Simulation summary

formula & symmetry & theory & lowest optical phonon at the zone centre (negative if imaginary) [cm⁻¹] \\
\hline
Li₄CuCl₅ & R3m & MACE-MPA-0 (machine-learned potential) & 32.45 \\
In6AlAs7 & R3m & PET-OMAD-S (machine-learned potential) & 24.42 \\